First-principles data

crystal & space group & system & theory & remark & result \\
\hline
Si6Sn3GeC2 & P3 & - & DFT-PBEsol & doubtful & static dielectric constant 18.1 \\
BeGeAs$_{2}$(11$\bar{2}$0) slab & R3m & 3.8 Å thin film & DFT (LDA) & - & surface energy 0.78 J/m² \\
GaAlN$_{2}$(010) slab & Pmc2$_{1}$ & 5.4 Å thin film & DFT-PBEsol & - & calculated band gap 2.33 eV \\
ZrTa$_{2}$C$_{3}$ & P$\bar{3}$m1 & vanadium dopant on a Zr site, 1-in-4 replacement & vdW-DF-cx & doubtful: it includes the strain energy of another functional's geometry & substitution energy 1.71 eV \\